Computed values

formula, symmetry, theory, lowest zone-centre optic mode frequency (negative when imaginary) [cm⁻¹]
Sr2HfRuO6, I4/m, SevenNet-l3i5 (machine-learned potential), -46.00